DFT results

Compound	Space group	System	Method	Remark	Result
tetragonal Cd$_{5}$SeTe$_{4}$	I$\bar{4}$	+1.5% uniaxial strain along [110]	bond-order (force field)	-	strain energy 0.962 meV per atom; uniaxial stress σ (positive in tension) 0.637 GPa
ZrO2	P42/nmc	+2.4% biaxial strain in the (001) plane	rigid-ion Morse (force field)	doubtful	strain energy 28.14 meV per atom; average in-plane normal stress (+ tensile, − compressive) 16.31 GPa
Ga5AsSb4	Imm2	-1.5% uniaxial strain along [100]	PBE	-	strain energy 1.759 meV per atom; uniaxial stress σ (positive in tension) -1.240 GPa
tetragonal MgZn$_{2}$O$_{3}$ (magnesium zinc oxide)	I$\bar{4}$m2	-2.4% biaxial strain in the (001) plane	PBEsol	-	strain energy 4.543 meV per atom; average in-plane normal stress (+ tensile, − compressive) -2.639 GPa
2H-SiGe	-	-2.4% biaxial strain in the (11-20) plane	LDA	-	strain energy 14.71 meV per atom; average in-plane normal stress (+ tensile, − compressive) -4.681 GPa
InGaSSe	P-6m2	-0.75% biaxial strain in the (0001) plane	r²SCAN+D4	-	strain energy 0.987 meV per atom; average in-plane normal stress (+ tensile, − compressive) -0.838 GPa
hexagonal Nb$_{3}$Co$_{3}$Ge$_{2}$Si	P$\bar{6}$2m	-1% biaxial strain in the (10-10) plane	PET-OMat-S (machine-learned potential)	-	strain energy 2.838 meV per atom; average in-plane normal stress (+ tensile, − compressive) -3.251 GPa
monoclinic Y$_{6}$ScInN$_{8}$ (yttrium scandium indium nitride)	C2/m	+2.4% uniaxial strain along [001], other dimensions held	LDA	-	strain energy 7.762 meV per atom; uniaxial stress σ (positive in tension) 7.788 GPa